First-principles data

## cyclo[CCHCHCHCHCH]* → CHCHCHCHCCH* on Cu(111)
harmonic transition-state theory on rev-vdW-DF2 results
remark: this method missed its lab check on barriers
log10 of the forward rate constant in s⁻¹ (200 °C): -12.5
log10 of the forward rate constant in s⁻¹ (300 °C): -8.0
log10 of the forward rate constant in s⁻¹ (400 °C): -4.9
log10 of the backward rate constant in s⁻¹ (300 °C): 5.5

## beta-Si₃N₄, complex of a germanium atom occupying a silicon lattice site and a phosphorus atom occupying a silicon lattice site, N↑ − N↓ equivalent to 1 μB at q = -2 and 0 μB at q = -3
DD-r2SCAN results
remark: it has rearranged away from the named sites; one charge is never the lowest (negative U); the pair isn't bound at some charges; such values missed their lab check
relaxation energy (charge -2, from the geometry of charge -3): 1.40 eV
Huang Rhys factor (charge -2, from the geometry of charge -3): 28
effective phonon energy (charge -2, along the -2/-3 configuration coordinate): 45 meV
relaxation energy (charge -3, from the geometry of charge -2): 1.34 eV
Huang Rhys factor (charge -3, from the geometry of charge -2): 23
effective phonon energy (charge -3, along the -2/-3 configuration coordinate): 53 meV

## SiO₂-covered Si(001) (model #3), Si atom (bonded to 3 Si at 2.32 to 2.36 Å; 2.1 Å from the defect's centre; 4.6 Å into the Si from the interface) at a Si vacancy (charge -2; 3.4 Å into the Si from the interface) in a stack
r2SCAN ΔSCF on HSE06 geometries results
remark: atoms' shifts narrowly missed their lab check; one small model of the interface; the frozen core made Si's shifts 12% too large in test molecules; not converged with the cell's size
core-level Si 2p binding-energy shift (relative to the same atom without the defect): -1.21 eV

## Co/Ir(111) (single adatom, B step, triangular microfacet)
RPBE results
remark: the same calculation in r2SCAN+rVV10 missed its lab check on barriers
hopping barrier on the upper terrace: 0.241 eV
hopping barrier along the step's foot: 0.428 eV
barrier for descending the step by a hop, from its upper edge: 0.294 eV
Ehrlich-Schwoebel barrier by a hop (descent saddle less terrace saddle): 0.078 eV
barrier for descending the step by exchange, from its upper edge: 0.750 eV
Ehrlich-Schwoebel barrier by exchange (descent saddle less terrace saddle): 0.534 eV

## anatase (TiO₂), cobalt atom occupying a titanium lattice site, N↑ − N↓ equivalent to 4 μB at q = -1 and 3 μB at q = -2
DFT-r2SCAN results
remark: such values missed their lab check
relaxation energy (charge -1, from the geometry of charge -2): 0.67 eV
Huang Rhys factor (charge -1, from the geometry of charge -2): 11
effective phonon energy (charge -1, along the -1/-2 configuration coordinate): 49 meV
relaxation energy (charge -2, from the geometry of charge -1): 0.63 eV
Huang Rhys factor (charge -2, from the geometry of charge -1): 11
effective phonon energy (charge -2, along the -1/-2 configuration coordinate): 45 meV

## a free-standing (011) film of 8 cation layers cut from monoclinic (P21/c) Hf0.5Zr0.5O2, Hf and Zr in alternate planes, with 1 HCl taken up on each face per 38 Å² cell
r2SCAN+rVV10 results
remark: not checked against measurements; sensitive to the arrangement of H
effective coordination number in cation layer 1 (counted from the face with the higher vacuum level): 5.8
effective coordination number in cation layer 2 (counted from the face with the higher vacuum level): 6.7
effective coordination number in cation layer 3 (counted from the face with the higher vacuum level): 6.8
effective coordination number in cation layer 4 (counted from the face with the higher vacuum level): 6.7
effective coordination number in cation layer 5 (counted from the face with the higher vacuum level): 6.7
effective coordination number in cation layer 6 (counted from the face with the higher vacuum level): 6.8

## Mo(110) surface with a 1/2 ML (2×1) oxygen overlayer in threefold sites, Cl atom (bonded to Mo; one of 3 alike) of intact adsorbed MoOCl4, adsorption density 0.89 nm⁻²
r2SCAN on r2SCAN+rVV10 geometries results
remark: partly dissociated, with a bond stretched by over 18%; at best metastable, as a reacted form is lower
Bader charge of Cl (ground state): -0.45 e
Bader charge of Cl (with the core hole, counting its charge): 0.06 e
adsorbate's gain of Bader electrons with the core hole (which overstates the charge transfer): 0.83
range of the initial-state Cl 2p3/2 shifts over the like atoms (highest less lowest): 0.13 eV

## cubic GaAs, hafnium atom occupying a gallium lattice site, lowest formation energy configuration for each q
DD-r2SCAN results
relaxation volume (charge +1, Fermi level at the valence band top): 13.6 Å³
relaxation volume (charge +1, Fermi level at the conduction band bottom): 31.8 Å³
slope of the formation energy with tensile biaxial strain in the (001) plane (charge +1, Fermi level at the valence band top): -73 meV/%
slope of the formation energy with tensile strain under uniaxial stress along [110] (charge +1, Fermi level at the valence band top): -36 meV/%

## one Si atom on free-standing monolayer h-BN with a 21.8° tilt grain boundary of pentagons and heptagons containing B–B bonds, the two faces of the relaxed defect are inequivalent, one labelled upper
rev-vdW-DF2 on r2SCAN+rVV10 geometries results
remark: r2SCAN+rVV10 missed the one such barrier measured; bonds of the sheet break open; partly strain, at r2SCAN+rVV10's lattice constant
energy relative to the free atom (at the transition state for passing through): 0.50 eV
energy relative to an adatom on the pristine sheet (at the transition state for passing through): 1.27 eV

## wurtzite-type AlN with lithium substituted on 8.33% and phosphorus on 8.33% of the cation sites, no applied stress, one SQS realization with cell contents Al₄₀Li₄P₄N₄₈
HSE06 on r2SCAN+rVV10 geometries results
remark: this method missed its lab check
calculated band gap (counting any defect levels): 2.71 eV

## organosilicate glass (SiCOH) in porous form (methyl:Si = 2:3, cell formula Si₂₇C₁₈O₄₅H₅₄), reaction Si-O + H2S → Si-SH + H-O of one molecule with one Si-O bond, at a typical Si–O–Si linkage of 149°, breaking bond 1.61 Å, target Si bonded to 4 O, leaving O to 2 Si
r2SCAN+rVV10 results
remark: the glass is a bond-switching model; rough, as the saddle's unstable mode wasn't resolved
zero-point correction to the transition-state energy (relative to the free gas and the empty glass): 0.03 eV

## Ge–Si bond cleavage in GeH(OH)₂-SiH₃ (SiGe cluster model) by OH⁻ and N(CH₃)₄⁺ in aqueous solution, associative reaction path, 1 M etchant as a preformed complex, 3 added explicit waters
LC-ωPBE-D3(BJ)/SMD//B3LYP-D4 results
remark: this method missed its lab check; the change with temperature is unreliable; ωB97M-V's barriers for Ge and SiGe are far above those from measured etch rates
log10 of the Eyring rate per bond in s⁻¹ (80 °C, 1 mol/L of preassociated etchant): -1.7

## homogeneous gas reaction in which BBr₃ and Al(C₂H₅)₃ swap ligands to yield BBr₂CH₂CH₃ and Al(C₂H₅)₂Br
ωB97M-V//ωB97X-D3(BJ) results
remark: not checked against measurements
reaction enthalpy at 298 K: -139.7 kJ/mol
Gibbs energy of reaction at 100 °C and 1 bar: -143.2 kJ/mol
Gibbs energy of reaction at 200 °C and 1 bar: -144.3 kJ/mol
Gibbs energy of reaction at 300 °C and 1 bar: -145.3 kJ/mol
Gibbs energy of reaction at 400 °C and 1 bar: -146.2 kJ/mol

## gas-phase reaction Co(triaz)3 → Co(triaz)2 + triaz, triaz: 1,3-diisopropyltriazenido
a collision-limit estimate on ωB97M(2)//PBE0-D3(BJ) results
remark: not checked against measurements; the functionals disagree widely; far from the other functionals; a ground state's spin is unsure
log10 of an upper bound on the high-pressure rate constant in s⁻¹ (200 °C): -7.2
log10 of an upper bound on the high-pressure rate constant in s⁻¹ (300 °C): -1.6
log10 of an upper bound on the high-pressure rate constant in s⁻¹ (400 °C): 2.4

## gaseous Ti(iPr)(OMe)3, name: isopropyltrimethoxotitanium
G0W0@ωB97X-D3(BJ)//ωB97X-D3(BJ) results
remark: not checked against measurements
binding energy of occupied level 13 (counted from the highest, with levels of like energy grouped): 15.4 eV
binding energy of occupied level 14 (counted from the highest, with levels of like energy grouped): 15.5 eV
binding energy of occupied level 15 (counted from the highest, with levels of like energy grouped): 18.4 eV
binding energy of occupied level 16 (counted from the highest, with levels of like energy grouped): 21.8 eV
binding energy of occupied level 17 (counted from the highest, with levels of like energy grouped): 21.9 eV
binding energy of occupied level 18 (counted from the highest, with levels of like energy grouped): 24.0 eV

## monoclinic HfO2 (P21/c), La on Hf's site next to N on O's site, charge -1, spin 1/2, on the O site with 4 Hf at a mean 2.20 Å, about C1 symmetry, nucleus: Hf with 6 O at 2.04 to 2.29 Å and 1 N at 2.22 Å, 2.22 Å from the atom with the most spin
r2SCAN on HSE06 geometries results
remark: this charge is never the stable one; the isotropic part lacks core polarization
isotropic ¹⁷⁷Hf hyperfine coupling a: -13.3 MHz
axial ¹⁷⁷Hf hyperfine coupling b (A∥ = a + 2b): 1.17 MHz

## Ge-Ge bond scission of the Ge model cluster Ge(GeH₃)₂(OH)-GeH₃ by HF in the presence of H₃O⁺ in water, associative reaction path, 1 M etchant as a preformed complex, 3 added explicit waters
PBE0-D3(BJ)/SMD//B3LYP-D4 results
remark: this method missed its lab check; ωB97M-V's barriers for Ge and SiGe are far above those from measured etch rates
Gibbs energy barrier at 25 °C (largest rise from the reactants or any minimum reached first): 150.4 kJ/mol
log10 of the Eyring rate per bond in s⁻¹ (25 °C, 1 mol/L of preassociated etchant): -13.6

## Sb adatom at a close-packed Ta(110) step
r2SCAN+rVV10 results
remark: this method missed its lab check on barriers; the program warned about an electronic state; the slab's magnetism may be an artefact
hopping barrier on the upper terrace: 0.385 eV
barrier for descending the step by a hop, from its upper edge: 1.030 eV
Ehrlich-Schwoebel barrier by a hop (descent saddle less terrace saddle): 0.644 eV
barrier for descending the step by exchange, from its upper edge: 0.854 eV
Ehrlich-Schwoebel barrier by exchange (descent saddle less terrace saddle): 0.468 eV

## P4mm PbTiO₃(001) slab between two SrO-terminated SrRuO₃(001) electrodes held at the same potential, TiO₂-terminated film of 17 cation planes between cubic perovskite SrRuO₃ electrodes strained to fit it, abrupt single-domain, a full Nb layer substituting the film's top terminal cations, P pointing toward the bottom electrode
RPBE on r2SCAN+rVV10 geometries results
remark: not checked against measurements; sensitive to the k-mesh; carriers spilled into the film in r2SCAN+rVV10, so barriers and fields reflect a pinned band edge, not the interface; electrons in the film probably pin an interface's barrier; sensitive to spin in the reference capacitor; a band edge is near the Fermi level in r2SCAN+rVV10, so carriers may spill into the film in the reference capacitor
shift of the top interface's electron barrier from the stoichiometric interface's: -0.98 eV

## interstitial H near the interface of pseudomorphic In0.5Ga0.5P on GaAs(001), 4.2 Å into the GaAs from interface 1, bonded to 1 As + 1 Ga at charge +1, bonded to 1 Ga at charge -1
DFT-HSE06 results
remark: one site in one model; this method missed its lab check; includes rebonding
mass-weighted displacement ΔQ between the charge states (+1/-1): 9.7 amu^½ Å

## α-quartz SiO2(10-10) with 7.6 vicinal silanols per nm², reaction O-H* + WF6 → O-WF5* + HF (first ligand exchange), 1.31 nm² cell
transition-state theory on rev-vdW-DF2//r2SCAN+rVV10 results
remark: r2SCAN+rVV10 missed its lab check on barriers
log10 of the rate constant of crossing the barrier in s⁻¹ (from the adsorbed state, 300 °C): 5.7
log10 of the rate constant of crossing the barrier in s⁻¹ (from the adsorbed state, 400 °C): 6.4

## aqueous conversion of [Fe(C4H4O6)(OH)(H2O)3]⁻ (distorted trigonal bipyramidal, quintet, ligand bound by 1 carboxyl O, protonated at alcohol O ×2) to [Fe(C4H4O6)(OH)(H2O)2]⁻ (octahedral, quintet, ligand bound by 2 alcohol OH and 1 carboxyl O, protonated at coordinated alcohol O ×2), balanced by liquid water; ligand, in any protonation state: L-tartrate
r2SCAN-D4/SMD//B3LYP-D4 with no outer waters results
remark: not checked against measurements
standard Gibbs energy change at 25 °C: 6.6 kJ/mol

## individual F atom on the (100) surface of Au
r2SCAN+rVV10 results
remark: not checked against measurements
adsorption energy from the free atom (negative if bound): -3.123 eV

## amorphous 1:1:4 indium-gallium-zinc oxide, O atom (bonded to 2 In and 2 Zn at 2.02 to 2.23 Å), quenched, defect-free, sample ID 6
r2SCAN with semicore states results
remark: such values missed their lab check; a learned potential made the glass
quadrupole coupling C_Q of ¹⁷O: -3.25 MHz